DFT results

## HfIrIn (P$\bar{6}$2m)
BEEF-vdW results
average DOS within approximately ±0.4 eV of the Fermi level: 0.482 states/eV per atom

## Ni$_{4}$AuAl$_{3}$ (P4/mmm)
DFT (LDA) results
average DOS within approximately ±0.4 eV of the Fermi level: 0.478 states/eV per atom

## IrPt3 (Pm-3m), Ni substituting for Ir, 1 in 8
DFT-r2SCAN results
average DOS within approximately ±0.4 eV of the Fermi level: 1.395 states/eV per atom

## ordered LaPd$_{2}$As$_{1.5}$P$_{0.5}$ (P$\bar{4}$m2), neutral vacancy on the Pd sublattice (V$_{Pd}$) (site 2 of 3), supercell of 40 atoms
optB88-vdW results
average DOS within approximately ±0.4 eV of the Fermi level: 0.375 states/eV per atom

## Na3N (Pm-3m), C substituting for N, 1 in 8
DFT-r2SCAN results
average DOS within approximately ±0.4 eV of the Fermi level: 0.598 states/eV per atom

## rock-salt tantalum(IV) carbide (Fm$\bar{3}$m), substitutional Sb impurity at the Ta site (Sb$_{Ta}$), 1 of 27 replaced
DFT (LDA) results
average DOS within approximately ±0.4 eV of the Fermi level: 0.278 states/eV per atom

## La$_{5}$Ag$_{2}$In (I4/mcm), neutral vacancy on the La sublattice (V$_{La}$) (14-fold site), supercell of 32 atoms
DFT (LDA) results
average DOS within approximately ±0.4 eV of the Fermi level: 1.321 states/eV per atom

## AuAl (I4/mcm), substitutional Si impurity at the Al site (Si$_{Al}$), 1 of 16 replaced
DFT-HSE06 results
average DOS within approximately ±0.4 eV of the Fermi level: 0.213 states/eV per atom

## Nb4ZnC2P (P-6m2), neutral P vacancy, 32-atom cell
r2SCAN+SOC results
average DOS within approximately ±0.4 eV of the Fermi level: 0.373 states/eV per atom

## Sc$_{2}$RhIn$_{8}$ (P4/mmm), neutral In self-interstitial (In$_{i}$), supercell of 33 atoms
r2SCAN+rVV10 results
average DOS within approximately ±0.4 eV of the Fermi level: 0.394 states/eV per atom

## Fe13Ge3 (Pm-3m), Sb substituting for Ge, 1 in 6
DFT-r2SCAN results
average DOS within approximately ±0.4 eV of the Fermi level: 0.645 states/eV per atom
spin polarization around the Fermi energy: -43.97 %
net spin magnetic moment per cell: 66.72 Bohr magnetons
largest on-site spin moment: 2.894 Bohr magnetons

## Ti$_{2}$Ru$_{3}$IrAl$_{2}$ (P4/mmm), neutral vacancy on the Ti sublattice (V$_{Ti}$), supercell of 32 atoms
DFT (LDA) results
average DOS within approximately ±0.4 eV of the Fermi level: 0.564 states/eV per atom

## Mn$_{3}$Co$_{2}$Pt$_{2}$Ni$_{5}$ (Pm), neutral Co on the Mn site (Co$_{Mn}$) (next to 4 Co, 4 Ni and 4 Pt), supercell of 24 atoms
DFT-PBEsol results
average DOS within approximately ±0.4 eV of the Fermi level: 1.219 states/eV per atom
spin polarization around the Fermi energy: -2.47 %
net spin magnetic moment per cell: 29.95 Bohr magnetons
largest on-site spin moment: 3.090 Bohr magnetons

## CoSnPb (P4/mbm)
vdW-DF-cx results
average DOS within approximately ±0.4 eV of the Fermi level: 0.806 states/eV per atom

## LaCu$_{2}$Al$_{3}$ (P6/mmm), substitutional Ag impurity at the Cu site (Ag$_{Cu}$), 1 of 18 replaced
DFT-r2SCAN results
average DOS within approximately ±0.4 eV of the Fermi level: 0.292 states/eV per atom

## RhCuNi$_{2}$Pd$_{2}$ (I4mm)
DFT-PBEsol results
average DOS within approximately ±0.4 eV of the Fermi level: 1.405 states/eV per atom
spin polarization around the Fermi energy: -14.96 %
largest on-site spin moment: 0.661 Bohr magnetons
RhNi$_{3}$Pd$_{2}$–RhCu$_{3}$Pd$_{2}$ mixing energy (P4/mmm endmembers as reference): -5.804 meV/atom